monoclinic ordered W0.75Mo0.25SeTe [Cm, monoclinic], +1% uniaxial deformation along [100] | rev-vdW-DF2 (remark: doubtful) | electron band mass 0.54 m₀
CaNaAuGeS4 [C2], -4.5% biaxial strain in the (010) plane | DFT (r2SCAN) | electron band mass 0.51 m₀
Al4ZrGeS10 [Amm2], -1% biaxial strain in the (100) plane | TASK (remark: doubtful) | electron band mass 1.27 m₀
monoclinic NaHSe [C2/m, monoclinic] | rev-vdW-DF2 | electron band mass 0.33 m₀
cubic CO2 [Pa-3, cubic], pressurized to 3 GPa | DFT (LDA) | electron band mass 0.77 m₀
monoclinic BaCF [C2/m, monoclinic], shear strain of +4.5% between the [100] and [010] directions | N12 | electron band mass 0.95 m₀
C18H10Cl2O2S2 [P-1], +1.5% uniaxial strain along [100], other dimensions held | rVV10 (remark: doubtful) | electron band mass 4.76 m₀
triclinic C6H9N5Pd [P-1, triclinic], pressurized to 4 GPa | TASK (remark: doubtful) | electron band mass 4.11 m₀
trigonal HgSnS [P3m1, trigonal] | DFT (r2SCAN) (remark: doubtful: the gap is so narrow that the bands may be inverted) | electron band mass 0.25 m₀
monoclinic ordered Ba0.5Sr0.5AlF5 [C2, monoclinic] | EV93 | electron band mass 0.57 m₀
K2BaCd2S4 [C2/m] | DFT (PBEsol) | electron band mass 0.29 m₀
orthorhombic CS2 [Pbcn, orthorhombic] | r2SCAN+D3(BJ) (remark: doubtful) | electron band mass 1.38 m₀
trigonal Li2SnF6 [P321, trigonal], biaxial ε_∥ = +2%, (10-10) plane | r2SCAN+D3(BJ)-ATM | electron band mass 0.78 m₀
rhombohedral CdGeO3 [R-3c, rhombohedral], pressurized to 20 GPa | PBEsol+D3 | electron band mass 0.22 m₀
tetragonal BeHgSiSe4 [I-4, tetragonal] | hybrid DFT (HSE06) | electron band mass 0.18 m₀
tetragonal CaAl2Se2S2 [P-4, tetragonal] | hybrid DFT (HSE06) | electron band mass 0.27 m₀